Simulation summary

Q: What does harmonic transition-state theory on optB88-vdW//rev-vdW-DF2 give for the ALD surface step MoCl$_4$* + Zn* → MoCl$_3$* + ZnCl* on Mo(110) with 14.3 nm⁻² of preadsorbed Zn (in-plane cell area 1.12 nm²) (remark: the same calculation in rev-vdW-DF2 missed its lab check on clean surfaces' barriers; may be too fast, as any rise to the separated fragments isn't counted)?
A: The log₁₀(k$_1$/s⁻¹), forward step, per site with θ = 1 for each adsorbed reactant, T = 200 °C is 7.6, the log₁₀(k$_1$/s⁻¹), forward step, per site with θ = 1 for each adsorbed reactant, T = 300 °C is 8.6 and the log₁₀(k$_1$/s⁻¹), forward step, per site with θ = 1 for each adsorbed reactant, T = 400 °C is 9.3.

Task: estimate the harmonic transition-state theory on rev-vdW-DF2 result for the reaction RuO(chd)* → RuO* + chd* on Ru(10-11) (chd: 1,3-cyclohexadiene) (remark: this method missed its lab check on barriers; the path may rise further; only an estimate, as no saddle converged).
Answer: log10(k$_1$/s⁻¹), forward step, T = 200 °C 1.1, log10(k$_1$/s⁻¹), forward step, T = 300 °C 3.2, log10(k$_1$/s⁻¹), forward step, T = 400 °C 4.6 and log10 of the reverse rate constant in s⁻¹ at 300 °C, per site at unit coverages 2.2